DFT results

We ran PBE on ordered Sn0.125Ge0.125Si0.75 (Amm2) and found that its excess enthalpy over a mechanical mixture of Cmcm GeSi3 and Cmcm SnSi3 is -7.250 meV atom⁻¹.